First-principles data

Crystal	Symmetry	Case	Theory	Computed band gap Eg [eV]	measured
IrSiTe(0 0 1) slab	P2_1/c	film 8.7 angstroms in thickness	HSE06	0.00	-
Lu-Zn-Sn compound LuZnSn2	-	film, in (100) orientation,, roughly 8 Å in thickness, outermost Lu sites occupied by Sc	HSE06	0.00	-
ZnLi2GeS4	Fmm2	-	r2SCANh	3.33	ZnLi2GeS4 (β, monoclinic, Pc): band gap 3.49 eV
Au-Cu-Zn compound AuCu2Zn	F222	-	HSE06	0.00	-
IrO2 (iridium(IV) oxide)	-	film, in (100) orientation,, roughly 9 Å in thickness, outermost O sites occupied by Se	optB86b-vdW	0.00	-
NbNaKOF5(1 0 0) slab	P4/nmm	film 6.0 angstroms in thickness	HSE06	6.68	-
BaHOBr(0 1 0) slab	Pnma	film 4.3 angstroms in thickness	HLE17	5.48	-
Mo2CSi(11-20) slab	P-6m2	film 7.4 angstroms in thickness	r2SCAN	0.00	-